Calculated properties

p(2×2)-reconstructed clean Si(100) with buckled dimers, one impact of a neutral 15 eV Ar atom, incident along the normal, on a line that passes 1.79 Å from Si at the top and 0.84 Å from Si 1.4 Å below the top, slab at 0 K | r²SCAN+rVV10 on r²SCAN geometries (remark: not checked against measurements; one trajectory, not a mean; too near zero to tell its sign) | net impact-induced energy change after slab relaxation, counting departed species at rest and taking the unimpacted slab plus free projectile as zero: -0.01 eV